formula  symmetry  functional  result
Li2MgSi  P-43m  the study of doping limits (r²SCAN, against HSE06's band edges)  n-type doping limit below the conduction-band bottom 0.54 eV; p-type doping limit above the valence-band top -0.20 eV
LiCuAl2Te4  I-4  the study of doping limits (r²SCAN, against HSE06's band edges)  n-type doping limit below the conduction-band bottom 1.32 eV; p-type doping limit above the valence-band top 0.09 eV
In8SbAs7  F-43m  the study of doping limits (r²SCAN, against HSE06's band edges)  n-type doping limit below the conduction-band bottom -1.35 eV; p-type doping limit above the valence-band top -0.48 eV; lower doping limit -1.35 eV
In2SnO5  Pnma  the study of doping limits (r²SCAN, against HSE06's band edges)  n-type doping limit below the conduction-band bottom -1.07 eV; p-type doping limit above the valence-band top 2.14 eV; lower doping limit -1.07 eV